Simulation summary

Calculations on CdZnSe2 (R3m) with r2SCAN yield an ordinary index of refraction no (E ⊥ c) of 2.550 and a refractive index for polarisation parallel to the c-axis of 2.573.

Calculations on Ba2ZnGe2O7 (P-421m) with r2SCAN yield an ordinary index of refraction no (E ⊥ c) of 1.768 and a refractive index for polarisation parallel to the c-axis of 1.777. Experimentally, it has a refractive index of 1.752 (at 589 nm, middle principal value).

With r2SCAN and r2SCAN+rVV10, we obtain for C2H6KN4O4P (Fdd2) a refractive index na (E ∥ a) of 1.591, a nb of 1.665 and a refractive index for polarisation parallel to the c-axis of 1.536.

With r2SCAN, we obtain for CuPt-ordered InGaP2 (R3m) an ordinary index of refraction no (E ⊥ c) of 3.113 and a refractive index for polarisation parallel to the c-axis of 3.122.

Calculations on Bi3SbS6 (Cmc2_1) with r2SCAN yield a refractive index na (E ∥ a) of 3.276, a nb of 3.420 and a refractive index for polarisation parallel to the c-axis of 3.620.

With r2SCAN and r2SCAN+rVV10, we obtain for selenium disulfide (C2) a refractive index na (E ∥ a) of 2.157, a nb of 2.364 and a refractive index for polarisation parallel to the c-axis of 3.059.

With r2SCAN, we obtain for Pb2(BO3)Br (P321) an ordinary index of refraction no (E ⊥ c) of 2.001 and a refractive index for polarisation parallel to the c-axis of 1.995.

With r2SCAN and r2SCAN+rVV10, we obtain for CaGeSe2 (Pm) a RI for light linearly polarised in the direction θ = 6° (from z), φ = 180° (from x) of 2.972, a RI for light linearly polarised in the direction θ = 84° (from z), φ = 0° (from x) of 3.211 and a nb of 3.629.